Task: estimate the r2SCAN+U+rVV10 result for Co7Si6O12Cl14 in P-3.
Answer: net magnetization 0.0 Bohr magnetons per atom

Task: estimate the DFT-r2SCAN result for indium monosulfide (InS) in Pnnm.
Answer: r2SCAN Boltzmann-transport lattice thermal conductivity κ<sub>l</sub> along the best-conducting direction at 300 K 8.80 W/m-K

Q: What does r2SCAN+rVV10 give for In<sub>2</sub>Ge<sub>2</sub>O<sub>6</sub>F in Fd-3m?
A: The lowest plasma energy ħω_p over all polarisations is 1.83 eV, the E<sub>p</sub>,mid/E<sub>p</sub>,max of the three principal plasma energies is 1, the solar absorptance of a flat surface is 79 %, the T<sub>vis</sub> (daylight, 10 nm thick film) is 98 %, the Q<sub>LSP</sub> (−ε′/ε″) at 633 nm is 0.00 and the reflectance R at λ = 633 nm is 5 %.

Task: estimate the r2SCAN with the gap of HSE06, with independent particles result for lithium gallium sulfide (LiGaS<sub>2</sub>) in I-42d.
Answer: film k at 193 nm 1.24 and 193 nm refractive index (RI) of the film 2.86

Q: What does DFT-r2SCAN give for lanthanum monotelluride (LaTe) in P-6m2?
A: The calculated density is 6.33 g/cm^3, the cohesive energy (E<sub>coh</sub>) is 4.85 eV per atom and the DOS at the Fermi level is 0.393 per eV per atom.
Measurements on LaTe (cubic, Fm-3m) find a density of 6.68 g/cm³ (theoretical density).

Q: What does r2SCAN+D4 give for tellurium disulfide (TeS<sub>2</sub>) in R-3m?
A: The bulk modulus is 30 GPa.

Task: estimate the r2SCAN+U result for Y<sub>4</sub>Cr<sub>2</sub>TaSbO<sub>14</sub> in C2/m.
Answer: average volume per atom 12 Å^3/atom

Task: estimate the r2SCAN+rVV10 result for PbYBiZrO6 in P4bm.
Answer: calculated density 7.66 g/cm^3, energy above the convex hull of competing phases 54 meV atom⁻¹ and cohesive energy (E<sub>coh</sub>) 5.96 eV per atom

Q: What does DFT-r2SCAN give for In6GaSnO12 in R-3?
A: The calculated density is 6.90 g/cm^3, the energy above the convex hull of competing phases is 65 meV atom⁻¹, the cohesive energy (E<sub>coh</sub>) is 4.52 eV per atom and the DOS at the Fermi level is 0.05 per eV per atom.

Q: What does HSEsol give for CaScAsF2 in P3m1 (remark: without LO-TO splitting)?
A: The highest optical phonon frequency at Γ is 356 cm-1.

Q: What does DFT-r2SCAN give for Cu<sub>7</sub>Ge<sub>2</sub> in P-62m?
A: The shear modulus is 42 GPa and the modulus of elasticity is 114 GPa.

Task: estimate the r2SCAN+rVV10 result for (B<sub>3</sub>P<sub>4</sub>H<sub>16</sub>)(BF<sub>4</sub>) in P1.
Answer: net magnetization 0.0 Bohr magnetons per atom